With r2SCAN with HSE06 band edges, we obtain for Mg on the Sc site (MgSc) in monoclinic Ba2Sc2(B2O5)(BO3)2 (C2/c, #15) (site 4a at 0 0 0) (remark: further charges may be stable) an acceptor ionization energy (-/0) of 1.35 eV and a (-/0) level's depth below the conduction band minimum of 3.97 eV. With HSE06, we obtain for the O–As complex (OC–AsC) in cubic C (Fd-3m, #227) (remark: As_C–O_C(0) has rearranged away from the named sites; As_C–O_C(-1) is lower with its parts further apart) an acceptor ionization energy (-/0) of 3.46 eV and a (-/0) level's depth below the conduction band minimum of 1.84 eV. With r2SCAN with HSE06 band edges, we obtain for a Cu-on-Ga antisite defect (CuGa) in tetragonal CuGa3As2Se2 (P-4m2, #115) (site 1d at 0 0 0.5) (remark: further charges may be stable) an acceptor ionization energy (-/0) of 0.05 eV, a (-/0) level's depth below the conduction band minimum of 0.92 eV, a (2-/-) level relative to the valence band maximum of 0.20 eV and a (2-/-) level's depth below the conduction band minimum of 0.77 eV. With DD-RSH-CAM, we obtain for N on the O site (NO) in monoclinic YOF (P21/c, #14) (remark: further charges may be stable) a (2+/3+) level relative to the valence band maximum of 2.29 eV, a (2+/3+) level's depth below the conduction band minimum of 6.31 eV, a (0/2+) level relative to the valence band maximum of 3.26 eV, a (0/2+) level's depth below the conduction band minimum of 5.34 eV, an acceptor ionization energy (-/0) of 4.02 eV and a (-/0) level's depth below the conduction band minimum of 4.59 eV. With PBE0, we obtain for the vacancy–Ta complex (VSn–TaSn) in tetragonal rutile SnO2 (remark: Ta_Sn–v_Sn can rearrange into a lower defect) a (3-/2-) level relative to the valence band maximum of 2.59 eV. With DD-RSH-CAM, we obtain for As on Al's site in Al7BN8 (Cm) (site 4b at 0.34 0.24 0.17) a (0/2+) level relative to the valence band maximum of 3.87 eV, a (0/2+) level's depth below the conduction band minimum of 2.09 eV, a (2-/0) level relative to the valence band maximum of 4.84 eV and a (2-/0) level's depth below the conduction band minimum of 1.12 eV. With PBE0, we obtain for the vacancy–Mg complex (VO–MgHf) in monoclinic HfO2 an acceptor ionization energy (-/0) of 4.83 eV and a (2-/-) level relative to the valence band maximum of 5.36 eV. With r2SCAN+rVV10 with HSE06 band edges, we obtain for Pb on the Bi site (PbBi) in emplectite BiCuS2 an acceptor ionization energy (-/0) of 0.06 eV and a (-/0) level's depth below the conduction band minimum of 1.24 eV. Calculations on the vacancy–Ge complex (VN–GeAl) in wurtzite AlN with PBE0 (remark: a lower state of Ge_Al–v_N(-3) may be missing) yield a (3-/2-) level relative to the valence band maximum of 5.18 eV. With r2SCAN with HSE06 band edges, we obtain for a H interstitial (H_i) in monoclinic Ca3Ga2P4 (C2/c, #15) a (-/+) level relative to the valence band maximum of 0.48 eV and a (-/+) level's depth below the conduction band minimum of 1.21 eV. Calculations on C on N's site next to Mg on B's site in BN (F-43m) with HSE06 yield a (0/+) level relative to the valence band maximum of 0.04 eV, a donor ionization energy (0/+) of 5.75 eV, an acceptor ionization energy (-/0) of 1.64 eV, a (-/0) level's depth below the conduction band minimum of 4.16 eV, a (2-/-) level relative to the valence band maximum of 4.09 eV and a (2-/-) level's depth below the conduction band minimum of 1.70 eV. Calculations on Cl on the S site (ClS) in orthorhombic Er2HfS5 (Pnma, #62) (site 8d at 0.1 0.04 0.66) with HSE06 (remark: 4f levels left out) yield a (0/+) level relative to the valence band maximum of 2.05 eV and a donor ionization energy (0/+) of 0.03 eV.